DFT results

titanium rhenium silicide (Ti2ReSi) (Ama2, #40) | PBEsol | net spin moment: 0.00 μ_B/atom
Hf5NbN6 (C2/m) | isotropic Eliashberg theory in r2SCAN | isotropic Eliashberg Tc: 12.7 K
Ga4Zn2Ir4OsRuGe4 (Pnn2, #34), temperature: 300 | Boltzmann equation in the hybrid HSE06 (remark: k-mesh untested) | orientation-averaged phonon thermal conductivity at 300 K calculated with the HSE06 hybrid functional: 1.67 W m-1 K-1
Pd2Mg2GeTe (P-4m2, #115), (102)-oriented surface | r2SCAN+rVV10 (remark: perhaps lowered by a distortion) | E_surf: 0.95 J/m^2
Ra6LuAcB6O18 (R-3, #148), temperature: 300 | r²SCAN | largest principal value of the r2SCAN BTE lattice thermal conductivity tensor at 300 K: 0.89 W m-1 K-1 | Tr(κL)/3 of the isotopically pure material at 300 K (BTE, r2SCAN functional): 0.71 W m-1 K-1 | four-phonon contribution to the total scattering rate of heat-carrying phonons at 300 K (BTE, r2SCAN): 15.1 % | phonon mean-free-path at a normalised accumulated thermal conductivity of 0.5 at 300 K (Peierls–Boltzmann equation, r²SCAN): 7.6 nm | κ_lat along the a axis at 300 K from the phonon Boltzmann equation in r2SCAN: 0.62 W m-1 K-1 | lattice contribution to the thermal conductivity along b at 300 K (Boltzmann transport, r2SCAN meta-GGA): 0.62 W m-1 K-1
Sr7Mn4O15 (I4/mmm) | Boltzmann equation in r2SCAN+U | proportion of κ_lat due to intermode phonon tunnelling at 300 K (Boltzmann transport, r²SCAN+U): 6.69 % | mean relative phonon linewidth at 300 K (r2SCAN+U): 2.0 %
Sc3Hf6Ir6PdPt2Bi3Sb6 (Imm2) | Meep, on r2SCAN with the gap of HSE06 | wire-grid polarizer extinction ratio at 365 nm: 54.0 dB | transmission of the wire grid at 365 nm: 57 %
titanium tungsten oxide (TiWO4) (P2_1/m, #11) | r²SCAN | cell volume per atom: 11.2 A^3/atom